Simulation summary

Within DFT-PBEsol, the band of the C-O stretch of O bonded to C and Hf (mixed with the rock of CH3 bonded to C; the higher in wavenumber of 2 such; one mode per cell) at the reacting site after the step O-HfCl3* + iPrOH → O-HfCl2(OiPr)* + HCl (earlier: HfCl4 binds at O-H and loses Cl as HCl) on α-cristobalite SiO2(101) with 4.9 single silanols per nm² (1.6 nm² cell) (remark: not checked against measurements; another conformer than in r2SCAN+rVV10; the product may have lower forms) is found to have a per-cell infrared absorption intensity for light polarized normal to the surface of 68 km/mol. Within r²SCAN+rVV10, the band of the antisymmetric N-H stretch of NH2 bonded to Hf (the lower in wavenumber of 2 such; one mode per cell) at the reacting site after the step N-HfCl2(NH2)* + NH3 → N-HfCl(NH2)2* + HCl (earlier: HfCl4 binds at N-H and loses Cl as HCl, then NH3 replaces the grafted group's Cl with NH2, releasing HCl) on β-Si3N4(0001) covered with NH2 (6.0 nm⁻²) and NH (6.0 nm⁻²) (1.5 nm² cell) (remark: not checked against measurements; the product may have lower forms) is found to have a per-cell infrared absorption intensity for light polarized normal to the surface of 0.1 km/mol. The band of the symmetric C-H stretch of CH3 bonded to N (2 modes per cell) at the reacting site after the step Si-H* + Mo(NtBu)2(NMe2)2 → Si-Mo(NtBu)2(NMe2)* + HNMe2 on dimerized Si(100) slab (2×1 reconstruction, one terminal H per dimer atom) (1.2 nm² cell) was studied in DFT-PBEsol (remark: not checked against measurements; the product may have lower forms; rough, from few k-points), where its in-plane infrared intensity I_x + I_y per cell equals 190 km/mol. Within DFT-PBEsol, the band of the bend of OH bonded to two Hf (the 4th highest in wavenumber of 6 such; one mode per cell) at the reacting site after the step O-H* + TaCl5 → O-TaCl4* + HCl on hydroxylated monoclinic HfO2(-111) with terminal and bridging OH densities of 2.3 and 2.3 nm⁻² respectively (1.3 nm² cell) (remark: not checked against measurements; the product may have lower forms; rough, from few k-points) is found to have an in-plane infrared intensity I_x + I_y per cell of 140 km/mol. The band of the O-H stretch of hydrogen-bonded OH bonded to two Zn (one mode per cell) at the reacting site after the step O-SiH3* + H2O → O-SiH2(OH)* + H2 (earlier: SiH3(NiPr2) binds at O-H and loses NiPr2 as HNiPr2) on a-InGaZnO4 (6.9 OH/nm²) (1.2 nm² cell) was studied in rev-vdW-DF2 (remark: not checked against measurements; one small patch, and a learned potential made the glass; the product may have lower forms), where its per-cell infrared absorption intensity for light polarized normal to the surface equals 51 km/mol. The band of the antisymmetric In-C stretch of CH3 bonded to In (one mode per cell) at the reacting site after the step InMe3 → InMe2* + Me* on Ru(0001) surface with a (2×2) overlayer of O in hcp hollows at 0.25 ML coverage (1.0 nm² cell) was studied in DFT-PBEsol (remark: not checked against measurements; another conformer than in r2SCAN+rVV10; the product may have lower forms), where its per-cell infrared absorption intensity for light polarized normal to the surface equals 0.1 km/mol.